DFT results

| crystal | symmetry | method | remark | ω_max(Γ) [cm-1] |
|---|---|---|---|---|
| MgScHf | I4mm | PET-MAD-S 1.6 (machine-learned potential) | without LO-TO splitting | 229 |